Simulation summary

Co8 In1 Zr3 in P3m1
functional: DFT-r2SCAN
atomic volume: 14 Å^3/atom

Al1 Fe1 Mn1 Rh1 in P$\bar{4}$m2
functional: DFT-r2SCAN
atomic volume: 13 Å^3/atom

Cs1 F12 Rb2 V3 in P$\bar{1}$
functional: r2SCAN+U
atomic volume: 17 Å^3/atom

RbCmP4O12 in C2/c
functional: DFT-r2SCAN
atomic volume: 14 Å^3/atom

Ni1 O14 P5 in P2$_{1}$/c
functional: r2SCAN+U
atomic volume: 13 Å^3/atom

Au1 In1 Mg1 Pt1 in P4mm
functional: DFT-r2SCAN
atomic volume: 18 Å^3/atom

Sr3ZrV2O9 in C2
functional: r2SCAN+U
atomic volume: 12 Å^3/atom

Ag4 In1 La2 Zn3 in P$\bar{4}$m2
functional: DFT-r2SCAN
atomic volume: 22 Å^3/atom